Q: What does r²SCAN+rVV10 give for the reaction PH3(g) → PH2* + H* (dissociative adsorption) at the two atoms of one dimer (bare Si and bare Si) on clean Si(001)-2×1 at an in-plane strain of −1.5% (2.29 nm² supercell) (remark: not checked against measurements)?
A: The adsorption energy before reaction (negative if bound) is -1.30 eV and the reaction energy (from the separated reactants to the product) is -2.35 eV.

Q: What does ωB97M-V//r²SCAN+rVV10 with a CCSD(T) cluster correction give for the reaction O-H* + SiH3(NSi2H6) → O-SiH3* + disilazane (first ligand exchange) on α-cristobalite SiO2(101) with 4.9 single silanols per nm² (1.63 nm² cell) (remark: not checked against measurements)?
A: The adsorption energy before reaction (negative if bound) is -0.52 eV, the reaction energy (from the separated reactants to the separated products) is -0.51 eV, the reaction energy (from the separated reactants to the adsorbed products, before desorption) is -0.97 eV and the desorption energy of the gaseous product is 0.46 eV.